Computed values

Q: What does DFT-r2SCAN give for the (331) surface of Th-Cu-Zn compound ThCu₄Zn (space group F4̄3m, no. 216)?
A: The γ_surf is 1.7 J m⁻².

Task: estimate the DFT-r2SCAN result for Nb6O (space group Fddd).
Answer: density ρ 8.28 g cm⁻³, energy relative to competing phases 14 meV atom⁻¹, cohesive energy 6.54 eV/atom and Fermi-level density of states 0.60 per eV per atom

Q: What does r2SCAN+rVV10 give for chalcopyrite silver gallium telluride?
A: The density ρ is 5.96 g cm⁻³, the energy relative to competing phases is -25 meV atom⁻¹ and the cohesive energy is 3.10 eV/atom.
Experimentally, it has a density of 6.08 g/cm³ (chalcopyrite, 298 K) and a cohesive energy of 2.81 eV per atom (mass spectrometry).

Q: What does DFT-r2SCAN give for the Ta-Ni-Ir-Pt compound Ta₄Ni₃IrPt₄ (space group Pm, no. 6)?
A: The shear elastic modulus is 87 GPa and the Young's modulus of elasticity is 234 GPa.

Q: What does DFT-r2SCAN give for KLiO₅SiTi (space group P4/nmm, no. 129)?
A: The bulk modulus B is 106 GPa.

Task: estimate the DFT-r2SCAN result for the (10-11) surface of Sc3V13C14 (space group R32).
Answer: γ_surf 1.6 J m⁻²

Q: What does DFT-r2SCAN give for Ba2PdAu2 (space group Cmcm)?
A: The E_form is -0.7 eV/atom.

Task: estimate the DFT-r2SCAN result for Al₃NiO₁₀Si₂ (space group P1̄, no. 2).
Answer: E_form -2.8 eV/atom

Q: What does DFT-r2SCAN give for the Ag-Al compound Ag₅Al (space group P6̄2m, no. 189)?
A: The theoretical bandgap is 0.0 eV.

Q: What does DFT-r2SCAN give for GaSiAsO6 (space group P312)?
A: The shear elastic modulus is 136 GPa and the Young's modulus of elasticity is 342 GPa.

Task: estimate the r2SCAN+rVV10 result for Al₂Ga₂MgSe₆Te₂Zn (space group P1, no. 1).
Answer: shear elastic modulus 23 GPa and Young's modulus of elasticity 58 GPa

Q: What does r2SCAN+rVV10, against HSE06's band edges give for interstitial H in W3MoS8 (space group P-6m2)?
A: The donor transition level below the conduction band minimum is 0.51 eV, the acceptor ionization energy ΔE_A from the valence band edge is 1.03 eV, the deepest defect energy level (above the VBM or below the CBM, whichever is closer) is 0.51 eV and the E_f(H_i⁺, E_F = E_VBM) is 1.47 eV.

Q: What does DFT-r2SCAN give for BiSc3(BO3)4 (space group R32)?
A: The bulk modulus B is 162 GPa.

Task: estimate the DFT-r2SCAN result for B8 aluminum arsenide.
Answer: shear elastic modulus 43 GPa and Young's modulus of elasticity 111 GPa
In the lab, AlAs (F-43m) shows a shear modulus of 42.4 GPa and a Young's modulus of 116 GPa.

Q: What does r2SCAN+rVV10 give for As₂CuSb (space group I4̄2d, no. 122)?
A: The E_form is 0.1 eV/atom.

Task: estimate the DFT-HSE06 result for GdLuO3 (space group Pnma).
Answer: theoretical smallest direct gap 6.08 eV